First-principles data

At the B1WC level, AgAlSiTe4 (space group I-4) (+1.6% uniaxial strain along [001]) shows a computed band gap of 1.85 eV.
At the evGW0@r2SCAN level, InAlCs2C4O12 (space group P-1, no. 2) (on the lattice of Cs2AlGaC4O12) shows a computed band gap of 7.40 eV.
According to MACE-MPA-0 (machine-learned potential), MnBaSb2O8 (space group C2/m, no. 12) has a volume of 16.3 Å³/atom.
According to PBEsol, MoV2CrO6 (space group R3, no. 146) (-0.8% biaxial strain in the (0001) plane) has a lattice constant a of 4.697 Å, a lattice constant c of 14.92 Å, a density of 6.043 g/cm³, a mean distance to the nearest neighbour of 1.944 Å, a shortest distance from Cr to its first shell of neighbours of 1.925 Å and a longest distance from Cr to its first shell of neighbours of 1.989 Å.